Computed values

crystal & system & method & remark & result \\
\hline
O in place of one Si atom 2.5 Å below the Ni/Si-terminated NiSi(111) surface & axes b < a < c, O relaxes off the site & RPBE on rescaled rev-vdW-DF2 geometries & the same calculation in rev-vdW-DF2 missed its lab check on pure metals; a whole plane shifted sideways, so it may depend on the slab's size; metastable, as the impurity lies over 1 eV lower away from the site & formation energy of substitutional O on the Si site relative to H2O(g) − H2(g) and Si(s) 3.14 eV \\
Si in place of one Ti atom 4.6 Å below the Si/Ti-terminated C54-TiSi2(131) surface & axes a < b < c & r2SCAN+rVV10 on rescaled rev-vdW-DF2 geometries & the same calculation in rev-vdW-DF2 missed its lab check on pure metals & substitutional energy of Si at the Ti site (μ_Si and μ_Ti from the pure solids) 4.20 eV \\
single O-for-Ta substitution 3.3 Å deep in the N-terminated ε-TaN(10-11) slab & O does not stay on-site when relaxed & RPBE on rescaled rev-vdW-DF2 geometries & the same calculation in rev-vdW-DF2 missed its lab check on pure metals; metastable, as the impurity lies over 1 eV lower away from the site & formation energy of substitutional O on the Ta site relative to H2O(g) − H2(g) and Ta(s) 4.16 eV \\
O in place of one Si atom 2.7 Å below the Si-terminated hexagonal MoSi2(10-11) surface & O does not stay on-site when relaxed & RPBE on rescaled rev-vdW-DF2 geometries & the same calculation in rev-vdW-DF2 missed its lab check on pure metals; metastable, as the impurity lies lower away from the site & formation energy of substitutional O on the Si site relative to H2O(g) − H2(g) and Si(s) 2.60 eV; ΔE_seg (this site minus the equivalent site at 4.5 Å depth) -0.84 eV \\
Pd(100) with one Pd atom 3.9 Å below the surface replaced by Ru & - & rev-vdW-DF2 & this method missed its lab check on pure metals & substitutional energy of Ru at the Pd site (μ_Ru and μ_Pd from the pure solids) 0.43 eV \\
Cu(110) with one Cu atom 3.7 Å below the surface replaced by Al & - & r2SCAN+rVV10 on rescaled rev-vdW-DF2 geometries & the same calculation in rev-vdW-DF2 missed its lab check on pure metals & substitutional energy of Al at the Cu site (μ_Al and μ_Cu from the pure solids) -0.69 eV \\
RhAl(110) slab with one F atom substituted at the Al site 4.3 Å below its Al/Rh-terminated surface & - & r2SCAN+rVV10 on rescaled rev-vdW-DF2 geometries & the same calculation in rev-vdW-DF2 missed its lab check on pure metals & F-for-Al substitutional energy with μ(F) = E(HF, gas) − ½E(H2, gas) and μ(Al) = E(solid Al) per atom 5.29 eV \\
Hf_Si in NbSi2(10-12) (Si termination, depth 0.4 Å) & - & r2SCAN+rVV10 on rescaled rev-vdW-DF2 geometries & the same calculation in rev-vdW-DF2 missed its lab check on pure metals & substitutional energy of Hf at the Si site (μ_Hf and μ_Si from the pure solids) 0.98 eV; ΔE_seg (this site minus the equivalent site at 4.1 Å depth) -0.50 eV \\
substitutional P at a lattice site 4.5 Å below the stepped Rh(211) surface & - & r2SCAN+rVV10 on rescaled rev-vdW-DF2 geometries & the same calculation in rev-vdW-DF2 missed its lab check on pure metals; the slab may have a lower magnetic state & ΔE for host + PH3(g) → host with P in place of one Rh + 3/2 H2(g) + Rh(s) -0.25 eV \\
Zn_Si in PtSi(011) (Si termination, depth 5.1 Å) & unit cell with b < a < c & r2SCAN+rVV10 on rescaled rev-vdW-DF2 geometries & the same calculation in rev-vdW-DF2 missed its lab check on pure metals & substitutional energy of Zn at the Si site (μ_Zn and μ_Si from the pure solids) -0.21 eV \\
stepped Mo(321) slab with one Mg-for-Mo substitution in its topmost atomic plane & - & r2SCAN+rVV10 on rescaled rev-vdW-DF2 geometries & the same calculation in rev-vdW-DF2 missed its lab check on pure metals & substitutional energy of Mg at the Mo site (μ_Mg and μ_Mo from the pure solids) -0.82 eV; ΔE_seg (this site minus the equivalent site at 4.0 Å depth) -1.68 eV \\
Cu-substituted Ta(110) (one host atom replaced in the top layer) & - & rev-vdW-DF2 & this method missed its lab check on pure metals & substitutional energy of Cu at the Ta site (μ_Cu and μ_Ta from the pure solids) 0.05 eV; ΔE_seg (this site minus the equivalent site at 4.6 Å depth) -0.57 eV \\
fluorine replacing one aluminum atom in the outermost layer of the (111) surface of Al3Sc terminated by aluminum and scandium & F does not stay on-site when relaxed & rev-vdW-DF2 & this method missed its lab check on pure metals & F-for-Al substitutional energy with μ(F) = E(HF, gas) − ½E(H2, gas) and μ(Al) = E(solid Al) per atom -1.14 eV; ΔE_seg (this site minus the equivalent site at 4.9 Å depth) -1.99 eV \\
Co-substituted Al(111) (one host atom replaced in the top layer) & - & RPBE on rescaled rev-vdW-DF2 geometries & the same calculation in rev-vdW-DF2 missed its lab check on pure metals; a lower magnetic state may have been missed & energy of substituting an atom from ferromagnetic solid cobalt for aluminum, with the removed atom going to solid aluminum -0.28 eV \\
substitutional Sn at a top-layer Si site of the Si-terminated Mo3Si(110) surface & - & rev-vdW-DF2 & this method missed its lab check on pure metals & substitutional defect formation energy with chemical potentials from solid α-Sn and solid Si 0.11 eV; ΔE_seg (this site minus the equivalent site at 3.2 Å depth) -1.58 eV \\
B in place of one Ni atom in the top plane of the Ni-terminated δ-Ni2Si(100) surface & axes b < a < c & rev-vdW-DF2 & this method missed its lab check on pure metals; the clean slab may be magnetic & E_sub (B from BH3(g) − 3/2 H2(g), Ni to FM bulk Ni) -0.28 eV \\